Simulation summary

Within DFT-r2SCAN, Cu with Pd in solid solution is found to have a concentration derivative of the stacking fault energy of 0.920 mJ/m² per at.%, a stacking fault energy at zero solute concentration of 51.1 mJ/m² and a lattice volume expansion per solute atom of 4.03 Å³.

Within DFT-r2SCAN, Cu with Na in solid solution is found to have a concentration derivative of the stacking fault energy of -2.79 mJ/m² per at.%, a stacking fault energy at zero solute concentration of 51.1 mJ/m² and a lattice volume expansion per solute atom of 7.10 Å³.